PBEsol predicts that ScTiCu$_{4}$ZnAl (P4/mmm, #123) has an elastic constant C$_{33}$ of 162.4 GPa, an elastic constant C$_{44}$ of 90.13 GPa, a Poisson's ratio (Voigt–Reuss–Hill average) of 0.312, a longitudinal sound velocity v$_{l}$ (polycrystalline) of 5.538 km s⁻¹, a polycrystalline transverse sound velocity of 2.897 km s⁻¹ and a Debye temperature from elastic wave velocities of 403.9 K.

PBEsol predicts that NaLuPoTe (R$\bar{3}$m, #166) (superlattice with 2/2 periodicity) has an elastic constant C$_{33}$ of 43.77 GPa, an elastic constant C$_{44}$ of 18.33 GPa, a Poisson's ratio (Voigt–Reuss–Hill average) of 0.244, a longitudinal sound velocity v$_{l}$ (polycrystalline) of 2.818 km s⁻¹, a polycrystalline transverse sound velocity of 1.639 km s⁻¹ and a Debye temperature from elastic wave velocities of 172.6 K.

PBEsol predicts that RbAgS (P63/mmc) has an elastic constant C$_{33}$ of 42.27 GPa, an elastic constant C$_{44}$ of 15.70 GPa, a Poisson's ratio (Voigt–Reuss–Hill average) of 0.269, a longitudinal sound velocity v$_{l}$ (polycrystalline) of 3.656 km s⁻¹, a polycrystalline transverse sound velocity of 2.055 km s⁻¹ and a Debye temperature from elastic wave velocities of 229.5 K.

rVV10 gives Ti$_{2}$S$_{3}$Se (P$\bar{3}$m1, #164) an elastic constant C$_{33}$ of 42.77 GPa, an elastic constant C$_{44}$ of 12.66 GPa and a Poisson's ratio (Voigt–Reuss–Hill average) of 0.237.

PBEsol predicts that AlRu$_{2}$B$_{2}$ (P4/mbm, #127) has an elastic constant C$_{33}$ of 535.2 GPa, an elastic constant C$_{44}$ of 127.0 GPa and a Poisson's ratio (Voigt–Reuss–Hill average) of 0.395.

PBEsol predicts that BaPt$_{3}$Si$_{2}$ (P6/mmm, #191) has an elastic constant C$_{33}$ of 253.9 GPa, an elastic constant C$_{44}$ of 68.31 GPa, a direction-averaged ω$_{p}$ of 5.595 eV, an ab-plane unscreened plasma frequency of 4.348 eV, an ω$_{p}$ ∥ c of 7.489 eV and a direction-averaged ρλ of 11.47 10⁻¹⁶ Ω m².

PBEsol gives Ca2Rh3Cu (R-3m) an elastic constant C$_{33}$ of 195.4 GPa, an elastic constant C$_{44}$ of 45.44 GPa, a Poisson's ratio (Voigt–Reuss–Hill average) of 0.326, a longitudinal sound velocity v$_{l}$ (polycrystalline) of 5.069 km s⁻¹, a polycrystalline transverse sound velocity of 2.573 km s⁻¹ and a Debye temperature from elastic wave velocities of 334.7 K.

PBEsol predicts that BaAu3 (R-3m) has an elastic constant C$_{33}$ of 79.39 GPa, an elastic constant C$_{44}$ of 16.49 GPa, a direction-averaged ω$_{p}$ of 4.479 eV, an ab-plane unscreened plasma frequency of 5.325 eV, an ω$_{p}$ ∥ c of 1.864 eV and a direction-averaged ρλ of 20.85 10⁻¹⁶ Ω m².

PBEsol predicts that Mg$_{2}$Hf$_{2}$Zr (I4/mmm, #139) has an elastic constant C$_{33}$ of 83.30 GPa, an elastic constant C$_{44}$ of 65.75 GPa, a Poisson's ratio (Voigt–Reuss–Hill average) of 0.253, a longitudinal sound velocity v$_{l}$ (polycrystalline) of 4.099 km s⁻¹, a polycrystalline transverse sound velocity of 2.357 km s⁻¹ and a Debye temperature from elastic wave velocities of 279.1 K.

PBEsol gives SrAuZnGa$_{2}$ (I$\bar{4}$m2, #119) an elastic constant C$_{33}$ of 105.7 GPa, an elastic constant C$_{44}$ of 22.56 GPa, a direction-averaged ω$_{p}$ of 5.942 eV, an ab-plane unscreened plasma frequency of 5.792 eV, an ω$_{p}$ ∥ c of 6.231 eV and a direction-averaged ρλ of 11.69 10⁻¹⁶ Ω m².

PBEsol predicts that SrZnSb (P63/mmc) has an elastic constant C$_{33}$ of 59.10 GPa, an elastic constant C$_{44}$ of 29.94 GPa, a direction-averaged ω$_{p}$ of 4.021 eV, an ab-plane unscreened plasma frequency of 4.577 eV, an ω$_{p}$ ∥ c of 2.572 eV and a direction-averaged ρλ of 18.55 10⁻¹⁶ Ω m².

PBEsol predicts that SrPbCu2P2 (P-3m1) has an elastic constant C$_{33}$ of 98.52 GPa, an elastic constant C$_{44}$ of 33.60 GPa, a Poisson's ratio (Voigt–Reuss–Hill average) of 0.299, a longitudinal sound velocity v$_{l}$ (polycrystalline) of 4.340 km s⁻¹, a polycrystalline transverse sound velocity of 2.325 km s⁻¹ and a Debye temperature from elastic wave velocities of 286.3 K.

PBEsol gives Nb$_{8}$Pd (I4/mmm, #139) an elastic constant C$_{33}$ of 269.4 GPa, an elastic constant C$_{44}$ of 48.82 GPa, a Poisson's ratio (Voigt–Reuss–Hill average) of 0.370, a longitudinal sound velocity v$_{l}$ (polycrystalline) of 5.375 km s⁻¹, a polycrystalline transverse sound velocity of 2.441 km s⁻¹ and a Debye temperature from elastic wave velocities of 317.3 K.

HSE06 gives BeCu$_{2}$ (I4/mmm, #139) an elastic constant C$_{33}$ of 180.4 GPa, an elastic constant C$_{44}$ of 108.5 GPa, a Poisson's ratio (Voigt–Reuss–Hill average) of 0.290, a longitudinal sound velocity v$_{l}$ (polycrystalline) of 5.620 km s⁻¹, a polycrystalline transverse sound velocity of 3.057 km s⁻¹ and a Debye temperature from elastic wave velocities of 464.4 K.

PBEsol predicts that BaCdOTe (P63mc) has an elastic constant C$_{33}$ of 54.01 GPa, an elastic constant C$_{44}$ of 19.39 GPa, a Poisson's ratio (Voigt–Reuss–Hill average) of 0.310, a longitudinal sound velocity v$_{l}$ (polycrystalline) of 3.401 km s⁻¹, a polycrystalline transverse sound velocity of 1.785 km s⁻¹ and a Debye temperature from elastic wave velocities of 197.2 K.

PBEsol gives Zn$_{8}$SeTe$_{7}$ (P3m1, #156) an elastic constant C$_{33}$ of 102.0 GPa, an elastic constant C$_{44}$ of 19.73 GPa, a Poisson's ratio (Voigt–Reuss–Hill average) of 0.298, a longitudinal sound velocity v$_{l}$ (polycrystalline) of 3.820 km s⁻¹, a polycrystalline transverse sound velocity of 2.048 km s⁻¹ and a Debye temperature from elastic wave velocities of 226.3 K.

PBEsol predicts that BaAgGa3 (I-4m2) has an elastic constant C$_{33}$ of 86.21 GPa, an elastic constant C$_{44}$ of 36.31 GPa, a Poisson's ratio (Voigt–Reuss–Hill average) of 0.279, a longitudinal sound velocity v$_{l}$ (polycrystalline) of 3.746 km s⁻¹, a polycrystalline transverse sound velocity of 2.074 km s⁻¹ and a Debye temperature from elastic wave velocities of 245.3 K.

PBEsol+D3(BJ) predicts that CsLiS (P-6m2) has an elastic constant C$_{33}$ of 60.11 GPa, an elastic constant C$_{44}$ of 17.57 GPa, a Poisson's ratio (Voigt–Reuss–Hill average) of 0.245, a longitudinal sound velocity v$_{l}$ (polycrystalline) of 3.825 km s⁻¹, a polycrystalline transverse sound velocity of 2.222 km s⁻¹ and a Debye temperature from elastic wave velocities of 250.3 K.

N12 predicts that LaAgBi$_{2}$ (P4/nmm, #129) (remark: doubtful: it relaxed to a cell whose proportions differ from the given one's by over 8%) has an elastic constant C$_{33}$ of 74.22 GPa, an elastic constant C$_{44}$ of 37.17 GPa, a Poisson's ratio (Voigt–Reuss–Hill average) of 0.275, a longitudinal sound velocity v$_{l}$ (polycrystalline) of 3.180 km s⁻¹, a polycrystalline transverse sound velocity of 1.771 km s⁻¹ and a Debye temperature from elastic wave velocities of 194.7 K.

PBEsol gives Hf$_{2}$Zr$_{2}$C (P$\bar{3}$m1, #164) an elastic constant C$_{33}$ of 212.6 GPa, an elastic constant C$_{44}$ of 43.63 GPa, a direction-averaged ω$_{p}$ of 3.327 eV, an ab-plane unscreened plasma frequency of 3.644 eV, an ω$_{p}$ ∥ c of 2.581 eV and a direction-averaged ρλ of 16.64 10⁻¹⁶ Ω m².

PBEsol gives CaCdBi (I4/mmm) an elastic constant C$_{33}$ of 79.31 GPa, an elastic constant C$_{44}$ of 6.09 GPa and a Poisson's ratio (Voigt–Reuss–Hill average) of 0.340.

HSE06 gives Ta$_{2}$Ti$_{3}$Mn (R$\bar{3}$m, #166) an elastic constant C$_{33}$ of 292.0 GPa, an elastic constant C$_{44}$ of 75.94 GPa, a Poisson's ratio (Voigt–Reuss–Hill average) of 0.291, a longitudinal sound velocity v$_{l}$ (polycrystalline) of 5.378 km s⁻¹, a polycrystalline transverse sound velocity of 2.919 km s⁻¹ and a Debye temperature from elastic wave velocities of 385.2 K.

HISS gives CaZnGa2Al (I-4m2) an elastic constant C$_{33}$ of 171.9 GPa, an elastic constant C$_{44}$ of 61.60 GPa, a Poisson's ratio (Voigt–Reuss–Hill average) of 0.166, a longitudinal sound velocity v$_{l}$ (polycrystalline) of 5.523 km s⁻¹, a polycrystalline transverse sound velocity of 3.496 km s⁻¹ and a Debye temperature from elastic wave velocities of 426.7 K.

PBEsol predicts that ScTi$_{5}$ (P$\bar{6}$2m, #189) has an elastic constant C$_{33}$ of 182.2 GPa, an elastic constant C$_{44}$ of 45.47 GPa, a Poisson's ratio (Voigt–Reuss–Hill average) of 0.297, a longitudinal sound velocity v$_{l}$ (polycrystalline) of 6.157 km s⁻¹, a polycrystalline transverse sound velocity of 3.307 km s⁻¹ and a Debye temperature from elastic wave velocities of 422.4 K.

HSE06 gives LaPdZnSi$_{2}$ (I$\bar{4}$m2, #119) an elastic constant C$_{33}$ of 196.5 GPa, an elastic constant C$_{44}$ of 90.45 GPa, a Poisson's ratio (Voigt–Reuss–Hill average) of 0.247, a longitudinal sound velocity v$_{l}$ (polycrystalline) of 5.499 km s⁻¹, a polycrystalline transverse sound velocity of 3.189 km s⁻¹ and a Debye temperature from elastic wave velocities of 400.7 K.

PBEsol predicts that Zr$_{2}$N (P4$_{2}$/mnm, #136) has an elastic constant C$_{33}$ of 379.4 GPa, an elastic constant C$_{44}$ of 125.7 GPa and a Poisson's ratio (Voigt–Reuss–Hill average) of 0.303.

PBEsol gives BaMgGaSn$_{2}$ (I$\bar{4}$m2, #119) an elastic constant C$_{33}$ of 56.68 GPa, an elastic constant C$_{44}$ of 7.02 GPa, a direction-averaged ω$_{p}$ of 4.135 eV, an ab-plane unscreened plasma frequency of 3.330 eV, an ω$_{p}$ ∥ c of 5.395 eV and a direction-averaged ρλ of 19.87 10⁻¹⁶ Ω m².

HSE06 gives SrCa$_{2}$TeO$_{6}$ (R$\bar{3}$, #148) an elastic constant C$_{33}$ of 180.8 GPa, an elastic constant C$_{44}$ of 54.89 GPa, a Poisson's ratio (Voigt–Reuss–Hill average) of 0.269, a longitudinal sound velocity v$_{l}$ (polycrystalline) of 6.363 km s⁻¹, a polycrystalline transverse sound velocity of 3.576 km s⁻¹ and a Debye temperature from elastic wave velocities of 488.4 K.

HSE06 gives Ti$_{3}$Mo$_{3}$Ge$_{2}$Si (P$\bar{6}$2m, #189) an elastic constant C$_{33}$ of 289.2 GPa, an elastic constant C$_{44}$ of 87.35 GPa, a Poisson's ratio (Voigt–Reuss–Hill average) of 0.314, a longitudinal sound velocity v$_{l}$ (polycrystalline) of 6.432 km s⁻¹, a polycrystalline transverse sound velocity of 3.350 km s⁻¹ and a Debye temperature from elastic wave velocities of 450.2 K.

PBEsol gives Nb2WRuC4 (P3m1) an elastic constant C$_{33}$ of 777.7 GPa, an elastic constant C$_{44}$ of 150.7 GPa, a Poisson's ratio (Voigt–Reuss–Hill average) of 0.279, a longitudinal sound velocity v$_{l}$ (polycrystalline) of 7.398 km s⁻¹, a polycrystalline transverse sound velocity of 4.097 km s⁻¹ and a Debye temperature from elastic wave velocities of 618.5 K.

HSE12s gives CaTaIr$_{2}$Al (I$\bar{4}$m2, #119) an elastic constant C$_{33}$ of 235.8 GPa, an elastic constant C$_{44}$ of 33.35 GPa, a Poisson's ratio (Voigt–Reuss–Hill average) of 0.367, a longitudinal sound velocity v$_{l}$ (polycrystalline) of 4.329 km s⁻¹, a polycrystalline transverse sound velocity of 1.981 km s⁻¹ and a Debye temperature from elastic wave velocities of 248.6 K.

PBEsol predicts that GaBNSb (P3m1, #156) has an elastic constant C$_{33}$ of 271.4 GPa, an elastic constant C$_{44}$ of 45.51 GPa, an ab-plane unscreened plasma frequency of 3.127 eV, a direction-averaged ρλ of 38.21 10⁻¹⁶ Ω m², a resistivity–mean free path product in the basal plane of 30.77 10⁻¹⁶ Ω m² and a Poisson's ratio (Voigt–Reuss–Hill average) of 0.255.